gaseous Ge(allyl)2, name: bis(allyl)germanium | G0W0@ωB97X-D3(BJ)//ωB97X-D3(BJ) (remark: not checked against measurements) | binding energy of occupied level 15 (counted from the highest, with levels of like energy grouped) 21.8 eV | binding energy of occupied level 16 (counted from the highest, with levels of like energy grouped) 24.6 eV | binding energy of occupied level 17 (counted from the highest, with levels of like energy grouped) 25.8 eV